compound, system, theory, remark, result
gaseous AlCl2Br, name: bromodichloroaluminium, G0W0@ωB97X-D3(BJ)//ωB97X-D3(BJ), not checked against measurements, "IE of occupied level 8, numbered from the top with degenerate levels merged 24.5 eV; IE of occupied level 9, numbered from the top with degenerate levels merged 25.5 eV"
gaseous SbCl3(NHMe2), name: trichloro(dimethylamine)antimony, G0W0@ωB97X-D3(BJ)//ωB97X-D3(BJ), not checked against measurements, "IE of occupied level 8, numbered from the top with degenerate levels merged 14.2 eV; IE of occupied level 9, numbered from the top with degenerate levels merged 14.9 eV; IE of occupied level 10, numbered from the top with degenerate levels merged 16.2 eV; IE of occupied level 11, numbered from the top with degenerate levels merged 16.5 eV; IE of occupied level 12, numbered from the top with degenerate levels merged 17.8 eV; IE of occupied level 13, numbered from the top with degenerate levels merged 18.0 eV"